First-principles data

* cubic PbGe in F-43m, -0.8% uniaxial strain parallel to [111]: GGA-PBEsol cell parameter a 6.299 Å, mass density 7.436 g/cc, average distance from each atom to its closest neighbor 2.722 Å, shortest center-to-vertex distance in the Ge coordination polyhedron 2.722 Å, longest Ge–X distance (X = first-shell neighbor) 2.730 Å, mean transverse normal strain 0.174 %
* ZrTi7N8 in P2/m, +3.6% uniaxial strain along [001]: GGA-PBEsol cell parameter a 5.176 Å, b-axis lattice constant 2.975 Å, c 10.34 Å, mass density 5.707 g/cc, average distance from each atom to its closest neighbor 2.107 Å, shortest center-to-vertex distance in the N coordination polyhedron 2.074 Å
* CaCu5-type Ni5La, (0001) plane strained biaxially by -1.6%: GGA-PBEsol cell parameter a 4.838 Å, c 3.967 Å, mass density 8.930 g/cc, average distance from each atom to its closest neighbor 2.484 Å, shortest center-to-vertex distance in the Ni coordination polyhedron 2.419 Å, longest Ni–X distance (X = first-shell neighbor) 2.426 Å [experiment: unstrained Ni5La (CaCu5 type, P6/mmm): density = 8.27 g/cm³ (from unit cell); unstrained Ni5La (P6/mmm): a = 5.01 Å (after hydrogenation-dehydrogenation cycling)]
* VMoSeTe3, sheet: GGA-PBEsol cell parameter a 3.419 Å, b-axis lattice constant 5.965 Å, average distance from each atom to its closest neighbor 2.588 Å, distance between the outermost atomic planes 3.645 Å, shortest center-to-vertex distance in the V coordination polyhedron 2.471 Å, longest V–X distance (X = first-shell neighbor) 2.687 Å
* GeSc2Te4, sheet: GGA-PBEsol cell parameter a 4.098 Å, average distance from each atom to its closest neighbor 2.861 Å, distance between the outermost atomic planes 10.28 Å, shortest center-to-vertex distance in the Te coordination polyhedron 2.810 Å, longest Te–X distance (X = first-shell neighbor) 3.032 Å
* monoclinic Nb2TaAsO10 in Pm, at p = 8 GPa: r²SCAN cell parameter a 3.830 Å, b-axis lattice constant 3.711 Å, c 12.55 Å, mass density 5.602 g/cc, average distance from each atom to its closest neighbor 1.824 Å, shortest center-to-vertex distance in the Ta coordination polyhedron 1.871 Å
* hexagonal AuPt in P-6m2: GGA-PBEsol cell parameter a 2.783 Å, c 4.766 Å, mass density 20.36 g/cc, average distance from each atom to its closest neighbor 2.783 Å, shortest center-to-vertex distance in the Au coordination polyhedron 2.783 Å, longest Au–X distance (X = first-shell neighbor) 2.874 Å
* Cu: GGA-PBEsol cell parameter a 3.578 Å, mass density 9.213 g/cc, average distance from each atom to its closest neighbor 2.530 Å, min. NN distance for Cu 2.530 Å [experiment: a = 3.615 Å (fcc, precise measurement), density = 8.93 g/cm³ (wire)]
* trigonal ordered W0.5Mo0.5N in P-3m1: GGA-PBEsol cell parameter a 2.829 Å, c 5.689 Å, mass density 12.96 g/cc, average distance from each atom to its closest neighbor 2.164 Å, shortest center-to-vertex distance in the W coordination polyhedron 2.163 Å, longest W–X distance (X = first-shell neighbor) 2.163 Å
* monoclinic Ti2SrBaO6 in Cm, (001) plane strained biaxially by -1.5%: GGA-PBE cell parameter a 5.595 Å, b-axis lattice constant 5.574 Å, c 8.256 Å, mass density 5.375 g/cc, average distance from each atom to its closest neighbor 2.057 Å, shortest center-to-vertex distance in the Sr coordination polyhedron 2.672 Å
* Mo2Ni in Fm-3m, at 3 GPa: DFT-LDA cell parameter a 5.626 Å, mass density 9.348 g/cc, average distance from each atom to its closest neighbor 2.436 Å
* ZnSe: GGA-PBEsol cell parameter a 5.638 Å, mass density 5.350 g/cc, average distance from each atom to its closest neighbor 2.441 Å, shortest center-to-vertex distance in the Se coordination polyhedron 2.441 Å, longest Se–X distance (X = first-shell neighbor) 2.441 Å [experiment: a = 5.653 Å (zincblende, 298 K), density = 5.266 g/cm³ (cubic, 300 K)]
* Bi2FeAlO6 in R3, +1.5% biaxial strain in the (0001) plane: GGA-PBE cell parameter a 5.622 Å, c 13.75 Å, mass density 7.895 g/cc, average distance from each atom to its closest neighbor 2.011 Å, shortest center-to-vertex distance in the O coordination polyhedron 1.907 Å, longest O–X distance (X = first-shell neighbor) 2.032 Å
* trigonal Zn2MgO3 in P3m1, (0001) plane strained biaxially by +1.2%: GGA-PBEsol cell parameter a 3.294 Å, c 15.31 Å, mass density 4.689 g/cc, average distance from each atom to its closest neighbor 1.982 Å, shortest center-to-vertex distance in the O coordination polyhedron 1.971 Å, longest O–X distance (X = first-shell neighbor) 1.998 Å
* tetragonal Hf2LaNaO6 in I-42m: r²SCAN cell parameter a 5.654 Å, c 8.240 Å, mass density 7.753 g/cc, average distance from each atom to its closest neighbor 2.159 Å, shortest center-to-vertex distance in the O coordination polyhedron 2.060 Å, longest O–X distance (X = first-shell neighbor) 2.066 Å
* orthorhombic GeSi2O6 in C222, +0.5% uniaxial strain parallel to [100]: r²SCAN cell parameter a 5.144 Å, b-axis lattice constant 9.009 Å, c 5.634 Å, mass density 2.860 g/cc, average distance from each atom to its closest neighbor 1.623 Å, shortest center-to-vertex distance in the Si coordination polyhedron 1.608 Å